Simulation summary

PBEsol ΔSCF on r²SCAN+rVV10 geometries predicts that a surface Zn atom (bonded to 3 O, and to N of the adsorbate; 0.1 Å above the adsorbate-free surface's top heavy atom) beside the adsorbed product of the step SiH3* → SiH2* + H* (earlier: SiH3(NiPr2) dissociates at its bond to NiPr2) on bare wurtzite ZnO(10-10) (coverage 0.75 per nm²) (remark: its lab check passed, but had no case like this; its calibration, in a metal, may not carry over; the product may have lower forms) has a binding energy E_b of the zinc 2p3/2 level with respect to the vacuum level of the surface without adsorbates (calibrated to one measured line) of 1025.94 eV.